DFT results

At the r²SCAN+rVV10 with HSE06 band edges level, the Au(111)/1L-WS2 contact (remark: this method failed a lab check: a barrier's change between two contacts, against spectra) shows an n-type barrier height of 0.798 eV and a p-type barrier height of 1.27 eV. According to r²SCAN+rVV10 with HSE06 band edges, the Pb(111)/1L-WSi2N4 contact (remark: this method failed a lab check: a barrier's change between two contacts, against spectra) has an n-type barrier height of 0.648 eV and a p-type barrier height of 2.05 eV. According to r²SCAN+rVV10 with HSE06 band edges, fcc Cu(111) on top of orthorhombic Ca2Ge(100), coincidence cell 2 (remark: this method failed a lab check: a barrier's change between two metals on one substrate) has an n-type barrier height of 0.269 eV and a p-type barrier height of 0.426 eV. At the r²SCAN+rVV10 with HSE06 band edges level, monolayer TiS3 on Al(110) (remark: the sheet didn't stay whole; this method failed a lab check: a barrier's change between two contacts, against spectra) shows an n-type barrier height of 0.137 eV and a p-type barrier height of 0.979 eV. According to r²SCAN+rVV10 with HSE06 band edges, cubic NiAl(110) on top of rhombohedral Ga7Te10(01-12) (remark: this method failed a lab check: a barrier's change between two metals on one substrate) has an n-type barrier height of 0.754 eV and a p-type barrier height of 0.733 eV. At the r²SCAN+rVV10 with HSE06 band edges level, Pm-3m LaSn3(100) on P-31m PbSb2O6(10-12) (remark: this method failed a lab check: a barrier's change between two metals on one substrate) shows an n-type barrier height of 0.179 eV and a p-type barrier height of 3.04 eV. At the r²SCAN+rVV10 with HSE06 band edges level, face-centered cubic Pt(111) on top of rhombohedral MgCN2(01-12) (remark: this method failed a lab check: a barrier's change between two metals on one substrate) shows an n-type barrier height of 3.35 eV and a p-type barrier height of 1.67 eV. According to r²SCAN+rVV10 with HSE06 band edges, the Rh(111)/Sr-ended SrZrO3(101) interface has an n-type barrier height of 2.26 eV. At the r²SCAN+rVV10 with HSE06 band edges level, 3C-Ag(100) on top of olivine-type BeAl2O4(010) (remark: this method failed a lab check: a barrier's change between two metals on one substrate) shows an n-type barrier height of 3.80 eV and a p-type barrier height of 4.60 eV. According to r²SCAN+rVV10 with HSE06 band edges, cubic NdSe(100) on top of tetragonal KN3(001) (remark: this method failed a lab check: a barrier's change between two metals on one substrate; 4f levels left out) has an n-type barrier height of 0.890 eV and a p-type barrier height of 4.63 eV. At the r²SCAN+rVV10 with HSE06 band edges level, face-centered cubic Pt(100) on top of orthorhombic CaZrO3(010) (remark: this method failed a lab check: a barrier's change between two metals on one substrate) shows an n-type barrier height of 3.10 eV and a p-type barrier height of 2.53 eV. At the r²SCAN+rVV10 with HSE06 band edges level, Fd-3m LaPt2(110) on Pnma CaZrO3(100) (remark: this method failed a lab check: a barrier's change between two metals on one substrate) shows an n-type barrier height of 1.18 eV and a p-type barrier height of 4.45 eV. At the r²SCAN+rVV10 with HSE06 band edges level, the CuPd(110)/B2O3(01−11) interface shows an n-type barrier height of 3.57 eV. According to r²SCAN+rVV10 with HSE06 band edges, the RuAl(110)/NaF(001) interface has an n-type barrier height of 3.73 eV. According to r²SCAN+rVV10 with HSE06 band edges, 3C-Ag(100) on top of orthorhombic Sr3Sn2O7(100) (remark: this method failed a lab check: a barrier's change between two metals on one substrate) has an n-type barrier height of 1.10 eV and a p-type barrier height of 3.03 eV. At the r²SCAN+rVV10 with HSE06 band edges level, 3C-Ag(100) on top of bixbyite Dy2O3(110) (remark: this method failed a lab check: a barrier's change between two metals on one substrate; 4f levels left out) shows an n-type barrier height of 2.32 eV and a p-type barrier height of 3.17 eV. At the r²SCAN+rVV10 with HSE06 band edges level, B2 HoHg(110) on top of α-GaF3(01-12) (remark: this method failed a lab check: a barrier's change between two metals on one substrate; 4f levels left out) shows an n-type barrier height of 1.82 eV and a p-type barrier height of 5.94 eV. At the r²SCAN+rVV10 with HSE06 band edges level, tetragonal TiAl(001) on top of orthorhombic Sr2In2O5(100) (remark: this method failed a lab check: a barrier's change between two metals on one substrate) shows an n-type barrier height of -0.220 eV and a p-type barrier height of 2.52 eV. According to r²SCAN+rVV10 with HSE06 band edges, orthorhombic Fe3C(110) on top of SiC(100) [F-43m] (remark: this method failed a lab check: a barrier's change between two metals on one substrate) has an n-type barrier height of 0.408 eV and a p-type barrier height of 1.82 eV. According to r²SCAN+rVV10 with HSE06 band edges, Fm-3m ZrN(100) on I-42d CuInTe2(001) (remark: this method failed a lab check: a barrier's change between two metals on one substrate) has an n-type barrier height of 0.732 eV and a p-type barrier height of 0.0992 eV. At the r²SCAN+rVV10 with HSE06 band edges level, Im-3m V(110) on Pmn21 Cu2CdGeS4(010) (remark: this method failed a lab check: a barrier's change between two metals on one substrate) shows an n-type barrier height of 0.389 eV and a p-type barrier height of 1.31 eV. At the r²SCAN+rVV10 with HSE06 band edges level, I4/mcm Ir3Si(101) on Pn-3m SiC2N4(111) (remark: this method failed a lab check: a barrier's change between two metals on one substrate) shows an n-type barrier height of 2.90 eV and a p-type barrier height of 2.66 eV. At the r²SCAN+rVV10 with HSE06 band edges level, I4/mmm TiGa3(001) on P63/mmc WS2(0001) (remark: this method failed a lab check: a barrier's change between two metals on one substrate) shows an n-type barrier height of 0.568 eV and a p-type barrier height of 0.936 eV. At the r²SCAN+rVV10 with HSE06 band edges level, body-centered cubic Na(100) on top of tetragonal Rb2CaH4(001) (remark: this method failed a lab check: a barrier's change between two metals on one substrate) shows an n-type barrier height of 0.912 eV and a p-type barrier height of 3.51 eV. At the r²SCAN+rVV10 with HSE06 band edges level, the Rh(001)/InTaO4(010) interface shows an n-type barrier height of 2.11 eV. At the r²SCAN+rVV10 with HSE06 band edges level, cubic LaPd3(111) on top of hexagonal Ba4Ta2O9(0001) (remark: this method failed a lab check: a barrier's change between two metals on one substrate) shows an n-type barrier height of 1.84 eV and a p-type barrier height of 3.76 eV. At the r²SCAN+rVV10 with HSE06 band edges level, trigonal TiSe2(0001) on top of orthorhombic BaPdS2(110) (remark: this method failed a lab check: a barrier's change between two metals on one substrate) shows an n-type barrier height of 0.614 eV and a p-type barrier height of 0.588 eV. According to r²SCAN+rVV10 with HSE06 band edges, Co(0001) on ZrO2(210) (polar orthorhombic hafnia structure) has an n-type barrier height of 2.03 eV. At the r²SCAN+rVV10 with HSE06 band edges level, Pm-3m ZrRu(110) on I41/amd HfSiO4(101) (remark: this method failed a lab check: a barrier's change between two metals on one substrate) shows an n-type barrier height of 2.27 eV and a p-type barrier height of 5.02 eV. At the r²SCAN+rVV10 with HSE06 band edges level, the CoSi2(111)/1L-InSe contact (remark: this method failed a lab check: a barrier's change between two contacts, against spectra) shows an n-type barrier height of 0.656 eV and a p-type barrier height of 1.76 eV. At the r²SCAN+rVV10 with HSE06 band edges level, cubic ScAl3(110) on top of rhombohedral BaSiF6(11-20) (remark: this method failed a lab check: a barrier's change between two metals on one substrate) shows an n-type barrier height of 2.75 eV and a p-type barrier height of 7.57 eV. According to r²SCAN+rVV10 with HSE06 band edges, cubic LaPd3(111) on top of rhombohedral Sr3P2O8(0001) (remark: this method failed a lab check: a barrier's change between two metals on one substrate) has an n-type barrier height of 3.97 eV and a p-type barrier height of 3.57 eV.